Within r²SCAN+D3(BJ), the neutral potassium vacancy (V_{K}) (6-fold site) in K₃Cu₂O₄ in No. 63 (36-atom cell, from the pure elements) (remark: doubtful: it includes the strain energy of another functional's geometry) is found to have a formation enthalpy of 2.42 eV. Bi₂AsS₂(010) in No. 12 (4.0 Å film) was studied in LDA, where its CBM depth below vacuum equals 4.04 eV. Within SevenNet-l3i5 (machine-learned potential), neutral antisite lead on the selenium sublattice (Pb_{Se}) (site 2 of 2) in Pb₄SSe₃ in No. 44 (32-atom cell, from the pure elements) is found to have a formation enthalpy of 2.38 eV. Within r²SCAN, CsRh₂As₂(101) in No. 139 (7.7 Å film) is found to have a DOS within ~0.2 eV of EF of 0.700 states/eV per atom. Within r²SCAN, Ca₃Hg₂P₄ in No. 12 is found to have a formation energy of -0.80 eV atom⁻¹. Pd₁₂Au₃Sb in No. 123 was studied in r²SCAN, where its lattice parameter along the a axis equals 4.008 angstrom and its cell parameter along the c axis equals 15.63 angstrom. Rh substituting for Co in Heusler TiCo2Al in Fm-3m (1 in 16) was studied in r²SCAN+rVV10, where its substitutional energy equals -0.93 eV. La₂CuSn₆(010) in No. 38 (4.5 Å film) was studied in HSE06 (remark: doubtful), where its DOS within ~0.2 eV of EF equals 0.484 states/eV per atom. Within PBEsol, neutral hydrogen in an interstitial position (Hᵢ) in Hf₆Al₂N in No. 225 (36-atom cell) is found to have a DOS within ~0.4 eV of EF of 0.711 states/eV per atom. Within r²SCAN+rVV10, SrPt₃Si₂ in No. 194 (remark: doubtful) is found to have a DOS within ~0.4 eV of EF of 0.400 states/eV per atom. Within HSE06, F substituting for N (next to 6 Nb) in ZrNb3N4 in P-6m2 (1 in 16) is found to have a DOS within ~0.4 eV of EF of 0.243 states/eV per atom. A 2D sheet of copper sulfate in No. 11 (2 layers) was studied in rVV10 (remark: not the ground state), where its net magnetic moment μ equals 0.17 μ_B/atom. The neutral lanthanum vacancy (V_{La}) in La₂CuZnSi₂ in No. 187 (24-atom cell) was studied in optB88-vdW, where its DOS within ~0.4 eV of EF equals 0.563 states/eV per atom. Within PBEsol, the (001) surface of La3FeC3 in Cmcm (5.4 Å film) is found to have a net magnetic moment μ of 0.14 μ_B/atom. A neutral Se vacancy (site 4 of 4) in MgZn4Se4Te in Cm (30-atom cell) was studied in AM05, where its computed largest energy gap near the Fermi level equals 1.681 eV and its computed gap between the highest occupied and lowest unoccupied levels equals 1.681 eV. Silicon substituting for phosphorus (Si_{P}) (site 2 of 3) in In₃Ga₄P₃As₄ in No. 8 (1 in 9) was studied in HSE06 (remark: doubtful), where its substitutional energy equals 2.15 eV. Neutral antisite nickel on the scandium sublattice (Ni_{Sc}) in ScNi₃B₂ in No. 74 (36-atom cell, from the pure elements) was studied in MACE-MPA-0 (machine-learned potential), where its formation enthalpy equals 1.94 eV. Within PET-MAD-S 1.6 (machine-learned potential), ZrTiAs₂(112̄0) in No. 186 (5.5 Å film) is found to have an E_surf of 1.61 J/m2. MgAg₂SnTe₄ in No. 121 was studied in HSE06, where its lattice parameter along the a axis equals 6.425 angstrom, its cell parameter along the c axis equals 13.07 angstrom, its mass density equals 5.350 g/cm³, its mean nearest-neighbor separation equals 2.788 angstrom and its avg. distance from Te to its 4 NNs equals 2.798 angstrom. Cobalt substituting for chromium (Co_{Cr}) (4-fold site) in CuCr₅Se₈ in No. 119 (1 in 10) was studied in HSE06, where its DOS within ~0.4 eV of EF equals 0.190 states/eV per atom, its degree of spin polarisation around EF equals 67.46 %, its total spin moment per cell equals 29 Bohr magnetons and its highest spin magnetic moment among all atomic sites equals 3.492 Bohr magnetons. Within r²SCAN, a neutral Cu vacancy (next to 8 Cu and 2 Zn) in YCu11Zn in P-1 (26-atom cell, from the pure elements) is found to have a formation enthalpy of 1.05 eV. LaRh₂CoB in No. 123 was studied in PBEsol, where its DOS within ~0.4 eV of EF equals 0.612 states/eV per atom, its degree of spin polarisation around EF equals -49.06 % and its highest spin magnetic moment among all atomic sites equals 0.693 Bohr magnetons. Gold substituting for palladium (Au_{Pd}) (next to 4 Nb and 8 Pd) in ScNbPd₆ in No. 123 (1 in 24) was studied in PBEsol, where its DOS within ~0.4 eV of EF equals 0.563 states/eV per atom. Within PBEsol, Mn₂Cu₂N in No. 123 is found to have a computed energy band gap of 0.00 eV.